{"formula": "MgCaGe", "sg": "F-43m", "case": "using the CaMgSi cell parameters", "xc": "HSE06", "theoretical smallest direct gap [eV]": 1.728}
{"formula": "BaZnF4 (barium zinc fluoride)", "sg": "Cmcm", "xc": "HSE06", "theoretical smallest direct gap [eV]": 6.918}